{"compound": "Ba3Sr3Bi2N2", "space_group": "P63/mmc", "method": "r2SCAN+rVV10", "mean electron mass [electron masses]": 0.52}
{"compound": "MgIr8", "space_group": "I4/mmm", "method": "DFT-r2SCAN", "bulk modulus [GPa]": 307}
{"compound": "monoclinic Ag5O5Sb", "space_group": "C2/m", "method": "DFT-r2SCAN", "energy above hull [meV/atom]": 41, "cohesive energy [eV/atom]": 3.39, "density [g/cm³]": 7.80, "formation energy with spin-orbit coupling [eV/atom]": -0.559}
{"compound": "CrSbO4", "space_group": "I-4m2", "method": "r2SCAN+U", "mean spins with what they induce (Cr) [μB]": 3}
{"compound": "LiSc2Ir", "space_group": "Fm-3m", "method": "DFT-r2SCAN", "reflectance (450 nm) [%]": 37, "reflectance (550 nm) [%]": 44, "reflectance (633 nm) [%]": 41, "reflectance (650 nm) [%]": 41}
{"compound": "rhombohedral BiNa4Se8Sm3", "space_group": "R-3m", "method": "DFT-HSE06", "remark": "4f levels left out", "computed band gap [eV]": 2.76}
{"compound": "NaAgUS3", "space_group": "P21/m", "method": "DFT-r2SCAN", "electrons per atom (filled shells, Ag 4d)": 9.8, "band centre from the Fermi level (filled shells, Ag 4d) [eV]": -4.31, "electrons per atom (filled shells, U 6d)": 2.4, "electrons per atom (filled shells, U 5f)": 2.9, "band centre from the Fermi level (filled shells, U 5f) [eV]": -1.22, "electrons per atom (filled shells, S 3p)": 4.7}
{"compound": "rhombohedral Mo6S8Tl", "space_group": "R-3", "method": "DFT-r2SCAN", "absorption of a small sphere in water (400 to 700 nm) [μm²/μm³]": 7.5, "absorption of a small sphere in water (700 to 1350 nm) [μm²/μm³]": 3.7}
{"compound": "orthorhombic Au6Cu5Ni", "space_group": "Immm", "method": "DFT-r2SCAN", "volume [Å³ per atom]": 14.4}
{"compound": "Mg14MnCrO16", "space_group": "Pmmm", "method": "r2SCAN+U", "bulk over shear modulus": 1.41, "longitudinal sound speed [km/s]": 9.18, "transverse sound speed [km/s]": 5.54, "mean sound speed [km/s]": 6.13, "Debye temperature [K]": 861, "minimum lattice thermal conductivity [W/(m K)]": 2.5}
{"compound": "rhombohedral LiO12Pu3Tl2", "space_group": "R-3m", "method": "DFT-r2SCAN", "nearest neighbours (Pu–O) [Å]": 1.79, "nearest neighbours (Li–O) [Å]": 2.05, "nearest neighbours (Tl–O) [Å]": 3.08}
{"compound": "SrCu6Sb4", "space_group": "P-6", "method": "DFT-r2SCAN", "colour CIELAB (L*)": 79, "colour CIELAB (a*)": 1, "colour CIELAB (b*)": 4, "colour CIELAB (C*)": 4}
{"compound": "monoclinic InO8P2V", "space_group": "C2/m", "method": "r2SCAN+U", "bulk modulus [GPa]": 110}
{"compound": "monoclinic Au2In4Pd3", "space_group": "C2/m", "method": "DFT-r2SCAN", "mean Bader charge (Pd) [e]": -0.47, "mean Bader charge (Au) [e]": -0.56, "mean Bader charge (In) [e]": 0.63}
{"compound": "YNi2Al3", "space_group": "P6/mmm", "method": "DFT-r2SCAN", "permittivity at 633 nm (ε1)": -0.02, "permittivity at 633 nm (ε2)": 13}
{"compound": "monoclinic BaPSe4Tl", "space_group": "P2_1/m", "method": "r2SCAN+rVV10", "computed band gap [eV]": 1.47}
{"compound": "rhombohedral Ba2InMg16", "space_group": "R3m", "method": "DFT-r2SCAN", "electrons per atom (filled shells, Ba 5p)": 6.0, "band centre from the Fermi level (filled shells, Ba 5p) [eV]": -13.75, "electrons per atom (filled shells, In 5s)": 1.7, "band centre from the Fermi level (filled shells, In 5s) [eV]": -5.32, "electrons per atom (filled shells, In 5p)": 3.7, "band centre from the Fermi level (filled shells, In 5p) [eV]": -2.07}
{"compound": "tetragonal Ge3PdPt4Sr2", "space_group": "P-4m2", "method": "DFT-r2SCAN", "reflectance (450 nm) [%]": 44, "reflectance (550 nm) [%]": 55, "reflectance (633 nm) [%]": 54, "reflectance (650 nm) [%]": 55}
{"compound": "monoclinic MnNa2Te3", "space_group": "C2/m", "method": "r2SCAN+rVV10", "sizes of spin moments (with spin-orbit coupling, Mn) [μB]": 3.73, "sizes of spin moments (with spin-orbit coupling, Te) [μB]": 0.16, "net spin moment (with spin-orbit coupling) [μB per formula unit]": 3.08}
{"compound": "ZrCl3", "space_group": "C2/m", "method": "r2SCAN+rVV10", "computed least direct gap [eV]": 0.73}
{"compound": "C14 Ni3SiTa2", "method": "DFT-r2SCAN", "colour CIELAB (L*)": 78, "colour CIELAB (a*)": 1, "colour CIELAB (b*)": 2, "colour CIELAB (C*)": 2}
{"compound": "monoclinic KSbSe3Zn", "space_group": "P2_1/m", "method": "r2SCAN+rVV10", "mean Bader basin volume (K) [Å³]": 21.4, "mean Bader basin volume (Zn) [Å³]": 14.2, "mean Bader basin volume (Sb) [Å³]": 23.1, "mean Bader basin volume (Se) [Å³]": 35.6}
{"compound": "Ti4SnBi", "space_group": "C2/m", "method": "DFT-r2SCAN", "net moment [μB per atom]": 0.22}
{"compound": "Cs2ThTe3", "space_group": "C2/m", "method": "r2SCAN+rVV10", "distance to the next valence band [eV]": 0.06}
{"compound": "monoclinic F8Na2PtRb", "space_group": "P2/m", "method": "DFT-r2SCAN", "electron density of states mass [m_e]": 15, "effective density of conduction states at 300 K [per cm³]": 1.5e+21, "distance to the next conduction band of its spin [eV]": 2.58, "hole mass [m_e]": 9.4, "hole density of states mass [m_e]": 9.8, "effective density of valence states at 300 K [per cm³]": 7.7e+20}
{"compound": "LaRuGa3", "space_group": "Pm-3m", "method": "DFT-r2SCAN", "energy of formation [eV per atom]": -0.57}
{"compound": "tetragonal ordered Ti3In0.75Ga0.25", "space_group": "P4/mmm", "method": "DFT-r2SCAN", "magnetisation [T]": 0.72, "spin polarisation at Fermi level [%]": 20}
{"compound": "rhombohedral Cs2F12Fe3Li", "space_group": "R-3m", "method": "r2SCAN+U shifted to the HSE06 gap", "refractive index at 589 nm (across c)": 1.52, "refractive index at 589 nm (along c)": 1.58}
{"compound": "monoclinic Cl6Li3V", "space_group": "C2", "method": "r2SCAN+U", "computed least direct gap [eV]": 1.56}
{"compound": "cubic AgAuInLa", "space_group": "F-43m", "method": "DFT-r2SCAN", "reflectance (450 nm) [%]": 31, "reflectance (550 nm) [%]": 62, "reflectance (633 nm) [%]": 68, "reflectance (650 nm) [%]": 70}
{"compound": "trigonal Ba3O9Ta2Yb", "space_group": "P-3m1", "method": "DFT-HSE06", "computed band gap [eV]": 0.80}
{"compound": "tetragonal Al4PdPt3Y2", "space_group": "P-4m2", "method": "DFT-r2SCAN", "remark": "metallic, and in good metals electrons carry most of the heat", "bulk over shear modulus": 6.27, "longitudinal sound speed [km/s]": 4.22, "transverse sound speed [km/s]": 1.53, "mean sound speed [km/s]": 1.74, "Debye temperature [K]": 197, "minimum lattice thermal conductivity [W/(m K)]": 0.58}